Computed values

- HfPS in Immm, (011) slab: r2SCAN meta-GGA surface energy 0.77 J/m2
- Ga2Al4O8(O2) in Pnnm: r2SCAN meta-GGA net magnetization 0.00 μ_B/atom
- ZrSnF6 in P2/c: QSGW theoretical energy band gap 7.80 eV
- GaGeO3 in P-31m: HSE06 hybrid DFT theoretical energy band gap 3.91 eV
- ZnGeAsP in I212121, (103) surface: r2SCAN meta-GGA (remark: may be polar) surface energy 0.89 J/m2
- Ag2CdGeSe4 in I-4, temperature: 300: Boltzmann equation in r²SCAN mean relative phonon linewidth at 300 K (BTE, r2SCAN) 8.10 %
- MgPd2In3 in P-4m2, spin-orbit: if heavy: r²SCAN with the coupling to phonons γ (r2SCAN, with SOC correction if any) 7.66 mJ/(mol K²)
- stannite Cu2ZnSiTe4 in I-42m: r2SCAN meta-GGA lattice thermal conductivity along the most conductive direction at 300 K (BTE, r2SCAN) 8.95 W/(m·K)
- DyZn in Pm-3m, (100) slab: r2SCAN meta-GGA surface energy 1.40 J/m2
- CuGa3As2Te2 in C2, temperature: 600, bands: hse06, carriers: electrons, doping: 19: strained cells' levels (r²SCAN, without spin-orbit coupling) electron deformation potential 6.0 eV
- NdB6 in Pm-3m: r²SCAN, for the best-conducting or the mean polarisation energy of the lowest-lying plasmon mode for the most conducting or the mean polarization 1.97 eV
- Pb2MgUO6 in P21/c, (11-1) slab: r2SCAN meta-GGA (remark: perhaps lowered by a distortion) surface energy 0.55 J/m2
- NiAs-type MgSe, temperature: 300: HSE06 hybrid DFT c-axis lattice thermal conductivity at 300 K from the Boltzmann transport equation with HSE06 5.85 W/(m·K)
- TiPtZn2 in F-43m: r2SCAN meta-GGA theoretical energy band gap 0.00 eV
- MgV2O4 in I41/a, temperature: 300: Boltzmann equation in r²SCAN+U (remark: without scattering by spins) directionally averaged κL at 300 K (BTE, r2SCAN+U) 33.23 W/(m·K), minimum over directions of the lattice thermal conductivity κl at 300 K from Boltzmann transport using r2SCAN with a Hubbard U correction 33.20 W/(m·K), lattice thermal conductivity anisotropy κ_max/κ_min at 300 K (r2SCAN+U, BTE) 1.00
- GeCl4 in P21/c: HSE06 hybrid DFT theoretical Eg^dir 5.67 eV, theoretical Eg^SOC 5.62 eV